Calculated properties

Ce1 Na1 Po2 in R-3m, rhombohedral by r2SCAN+rVV10 => mean Bader basin volume (Na) 10.5 Å³, mean Bader basin volume (Ce) 23.8 Å³, mean Bader basin volume (Po) 54.3 Å³
HfAgZn11 in C2/m by DFT (r2SCAN) => mean Bader basin volume (Hf) 16.9 Å³, mean Bader basin volume (Ag) 17.5 Å³, mean Bader basin volume (Zn) 14.4 Å³
Rh3 S4 V1 in P-43m, cubic by DFT (r2SCAN) => mean Bader basin volume (Rh) 19.5 Å³, mean Bader basin volume (V) 8.9 Å³, mean Bader basin volume (S) 23.9 Å³
Ba2 Ca1 S4 Sn1 in P2/m, monoclinic by r2SCAN+rVV10 => mean Bader basin volume (Ba) 26.6 Å³, mean Bader basin volume (Ca) 14.2 Å³, mean Bader basin volume (Sn) 23.9 Å³, mean Bader basin volume (S) 33.3 Å³
Fe1 Ge2 O8 Pa1 in I-4m2, tetragonal by r2SCAN+U => mean Bader basin volume (Fe) 8.1 Å³, mean Bader basin volume (Pa) 14.3 Å³, mean Bader basin volume (Ge) 8.0 Å³, mean Bader basin volume (O) 13.5 Å³
Ba1 Hg1 S4 Sn1 in Pnn2, orthorhombic by r2SCAN+rVV10 => mean Bader basin volume (Ba) 27.0 Å³, mean Bader basin volume (Hg) 24.9 Å³, mean Bader basin volume (Sn) 17.6 Å³, mean Bader basin volume (S) 30.8 Å³
Ag2 Cl8 Na1 Sb1 in P-1, triclinic by r2SCAN+rVV10 => mean Bader basin volume (Na) 9.6 Å³, mean Bader basin volume (Ag) 20.9 Å³, mean Bader basin volume (Sb) 12.9 Å³, mean Bader basin volume (Cl) 29.2 Å³
C16H19BrO3 in P-1, triclinic by r2SCAN+rVV10 => mean Bader basin volume (C) 8.6 Å³, mean Bader basin volume (H) 6.8 Å³, mean Bader basin volume (O) 15.1 Å³, mean Bader basin volume (Br) 36.0 Å³
Cl7 In3 S1 in P3m1, trigonal by r2SCAN+rVV10 => mean Bader basin volume (In) 14.0 Å³, mean Bader basin volume (S) 28.6 Å³, mean Bader basin volume (Cl) 29.9 Å³
Hf5Ir3 in P63/mcm by DFT (r2SCAN) => mean Bader basin volume (Hf) 14.6 Å³, mean Bader basin volume (Ir) 25.8 Å³
Pd6 Si1 Y2 in Fm-3m, cubic by DFT (r2SCAN) => mean Bader basin volume (Y) 14.5 Å³, mean Bader basin volume (Pd) 20.0 Å³, mean Bader basin volume (Si) 9.2 Å³
LaMn4S8 in R-3m by DFT (r2SCAN) => mean Bader basin volume (La) 22.8 Å³, mean Bader basin volume (Mn) 9.7 Å³, mean Bader basin volume (S) 28.1 Å³